{"formula": "NaIn2CrF6", "sg": "Fm-3m", "xc": "GGA-PBE", "magnetic moment [μB/atom]": 0.3}
{"formula": "orthorhombic HfLu₂CaO₆", "sg": "Pmn2₁", "xc": "r²SCAN", "magnetic moment [μB/atom]": 0.0}
{"formula": "tetragonal AgMn₂LiSb₂", "sg": "P4₂22", "xc": "r²SCAN", "magnetic moment [μB/atom]": 0.0}
{"formula": "KH", "sg": "Fm-3m", "xc": "r2SCAN+rVV10", "magnetic moment [μB/atom]": 0.0}
{"formula": "hexagonal Ga₃Ir₂Mg₂Lu", "sg": "P6̄m2", "xc": "GGA-PBE", "magnetic moment [μB/atom]": 0.0}
{"formula": "Au2ZrAl", "sg": "Fm-3m", "xc": "r²SCAN", "magnetic moment [μB/atom]": 0.0}
{"formula": "Cs3Mg2ZnBi3", "sg": "Cmme", "xc": "r2SCAN+rVV10", "magnetic moment [μB/atom]": 0.0}
{"formula": "triclinic CrFeCl₄", "sg": "P1̄", "xc": "r2SCAN+U", "magnetic moment [μB/atom]": 0.0}